Calculated properties

compound & system & method & harmonic wavenumber [cm-1] & harmonic wavenumber (64-site cell, one k-point) [cm-1] & harmonic wavenumber (¹⁵N in place of ¹⁴N at the defect's N) [cm-1] & harmonic wavenumber (³⁰Si in place of ²⁸Si at a Si 1.61 Å from the defect's F) [cm-1] \\
\hline
Si & F at an interstitial site paired with substitutional N, charge 0, C1 but nearly Cs symmetry, local vibrational mode: the highest of 3, mainly a stretch of Si-F & r2SCAN & 850 & 853 & 849 & 840 \\